tetragonal Ag₈Ni (I4/mmm, no. 139), +3% (001) biaxial strain, out-of-plane dimension fixed by EAM (force field) -> strain energy 19.70 meV atom⁻¹, mean in-plane stress (negative in compression) 5.840 GPa
tetragonal Zr₂AgNi₃In₂ (P4̄m2, no. 115), [001] axis strained uniaxially by -3% by PBEsol (remark: doubtful) -> strain energy 2.585 meV atom⁻¹
cubic Mg₂RuH₆ (Fm3̄m, no. 225), +2% strain along the [111] axis, no transverse cell relaxation by PBEsol -> strain energy 1.022 meV atom⁻¹, applied uniaxial stress (σ > 0 for tension) 2.942 GPa
tetragonal Cr₂FeGaN (P4/mmm, no. 123), +2.4% (001) biaxial strain, out-of-plane dimension fixed by LDA -> strain energy 23.69 meV atom⁻¹, mean in-plane stress (negative in compression) 14.34 GPa
hexagonal MoGe₂ (P6₂22, no. 180), +1.5% (0001) biaxial strain, out-of-plane dimension fixed by r2SCAN+D3(BJ)-ATM -> strain energy 7.986 meV atom⁻¹, mean in-plane stress (negative in compression) 5.472 GPa
orthorhombic RuAl₂ (Fddd, no. 70), +2% isotropic strain within the (001) plane by PET-OMAD-S (machine-learned potential) -> strain energy 10.56 meV atom⁻¹, mean in-plane stress (negative in compression) 5.937 GPa
triclinic Co₉AgCu₂ (P1̄, no. 2), -0.5% isotropic strain within the (001) plane by MACE-MPA-0 (machine-learned potential) -> strain energy 0.468 meV atom⁻¹, mean in-plane stress (negative in compression) -1.277 GPa
trigonal Hg₃ZnS₂Te₂ (P3m1, no. 156), +1.2% isotropic strain within the (0001) plane by r²SCAN -> strain energy 2.097 meV atom⁻¹, mean in-plane stress (negative in compression) 0.980 GPa
trigonal LiTlTiF₆ (P312, no. 149), +3% isotropic strain within the (0001) plane by r²SCAN -> strain energy 3.902 meV atom⁻¹, mean in-plane stress (negative in compression) 1.603 GPa
Cd2Sn2AsSb3 (C2), -2.25% biaxial strain in the (100) plane by r²SCAN -> strain energy 6.286 meV atom⁻¹, mean in-plane stress (negative in compression) -1.346 GPa
tetragonal ordered Zr₀.₅Ti₀.₅Pd (P4/mmm, no. 123), -0.5% isotropic strain within the (001) plane by SevenNet-0 (machine-learned potential) -> strain energy 0.102 meV atom⁻¹, mean in-plane stress (negative in compression) -0.179 GPa
trigonal PbSn₂S₃ (P3̄m1, no. 164), -2.25% strain along the [11̄00] axis, no transverse cell relaxation by MACE-MPA-0 (machine-learned potential) -> strain energy 3.401 meV atom⁻¹, applied uniaxial stress (σ > 0 for tension) -1.926 GPa
monoclinic Sr₂CdGeN (P2₁/m, no. 11), -2% isotropic strain within the (001) plane by HSE06 (remark: doubtful) -> strain energy 6.455 meV atom⁻¹
ZrTi2MoN4 (R3m), -0.5% biaxial strain in the (0001) plane by r²SCAN -> strain energy 0.842 meV atom⁻¹, mean in-plane stress (negative in compression) -2.218 GPa
tetragonal Ga₂Mg₅Bi (I4/mmm, no. 139), +1.6% isotropic strain within the (001) plane by PET-OMAD-S (machine-learned potential) -> strain energy 1.669 meV atom⁻¹, mean in-plane stress (negative in compression) 0.744 GPa
hexagonal SrNiO₃ (P6₃mc, no. 186), -1.5% isotropic strain within the (112̄0) plane by r²SCAN -> strain energy 3.846 meV atom⁻¹, mean in-plane stress (negative in compression) -3.188 GPa
tetragonal FePt₆Ni (P4/mmm, no. 123), +3% isotropic strain within the (001) plane by MACE-MPA-0 (machine-learned potential) -> strain energy 19.27 meV atom⁻¹, mean in-plane stress (negative in compression) 6.333 GPa
orthorhombic Fe₃Co₄Ni₅ (Pmm2, no. 25), +1% isotropic strain within the (001) plane by EAM (force field) -> strain energy 0.749 meV atom⁻¹, mean in-plane stress (negative in compression) 1.079 GPa
AlIn2GaP3Sb (Pm), +0.8% biaxial strain in the (001) plane by r²SCAN -> strain energy 1.490 meV atom⁻¹, mean in-plane stress (negative in compression) 1.175 GPa
cubic CrFe₄Rh (F4̄3m, no. 216), +2.25% (001) biaxial strain, out-of-plane dimension fixed by LDA (remark: doubtful) -> strain energy 18.54 meV atom⁻¹, mean in-plane stress (negative in compression) 11.21 GPa
Cu4Sb4Se3STe4 (Pm), -3% biaxial strain in the (001) plane by MACE-MPA-0+D3(BJ) (machine-learned potential) -> strain energy 9.396 meV atom⁻¹, mean in-plane stress (negative in compression) -1.997 GPa
trigonal TiCo₂Si₆ (P3̄m1, no. 164), -3% isotropic strain within the (112̄0) plane by PET-OMat-S (machine-learned potential) -> strain energy 17.81 meV atom⁻¹, mean in-plane stress (negative in compression) -7.000 GPa
orthorhombic YAlGeO₅ (Pbam, no. 55), +3% isotropic strain within the (010) plane by r²SCAN -> strain energy 19.37 meV atom⁻¹, mean in-plane stress (negative in compression) 9.473 GPa
tetragonal TiAu₂ (I4/mmm, no. 139), +1.5% (110) biaxial strain, out-of-plane dimension fixed by MACE-MPA-0 (machine-learned potential) -> strain energy 10.08 meV atom⁻¹, mean in-plane stress (negative in compression) 5.962 GPa
orthorhombic Y₃SiN (Cmcm, no. 63), -1% isotropic strain within the (001) plane by PET-OMat-S (machine-learned potential) -> strain energy 1.646 meV atom⁻¹, mean in-plane stress (negative in compression) -1.236 GPa
C40 CrSi2 (P6222), -0.75% biaxial strain in the (0001) plane by PET-MAD-S 1.6 (machine-learned potential) -> strain energy 1.578 meV atom⁻¹, mean in-plane stress (negative in compression) -2.926 GPa
Ag2SnS2Te (Cmc21), +1.5% uniaxial strain along [100] by MACE-MPA-0 (machine-learned potential) -> strain energy 0.667 meV atom⁻¹, applied uniaxial stress (σ > 0 for tension) 0.526 GPa
InBPSb (P3m1), -3.6% uniaxial strain along [1-100] by MACE-MPA-0 (machine-learned potential) -> strain energy 7.488 meV atom⁻¹, applied uniaxial stress (σ > 0 for tension) -3.008 GPa
cubic Mg₂Ge, +1% isotropic strain within the (111) plane by PBEsol -> strain energy 1.567 meV atom⁻¹, mean in-plane stress (negative in compression) 1.204 GPa
tetragonal Fe₄CoGa₅ (P4/mmm, no. 123), -2% isotropic strain within the (001) plane by SevenNet-l3i5 (machine-learned potential) -> strain energy 2.354 meV atom⁻¹, mean in-plane stress (negative in compression) -1.405 GPa
orthorhombic Ba₂In₂O₅, -1% isotropic strain within the (001) plane by PBEsol -> strain energy 2.056 meV atom⁻¹, mean in-plane stress (negative in compression) -1.865 GPa
monoclinic WO₃ (P2₁/c, no. 14), +1.5% (010) biaxial strain, out-of-plane dimension fixed by PBEsol -> strain energy 3.302 meV atom⁻¹, mean in-plane stress (negative in compression) 2.717 GPa